Calculated properties

gaseous Se(NHMe)(NEtMe)⁻, doublet, in loosely held pieces, anion of: (ethylmethylamido)(methylamido)selenium by ωB97X-D3(BJ) (remark: the ion is at best metastable) -> closest Se-N distance 1.919 angstrom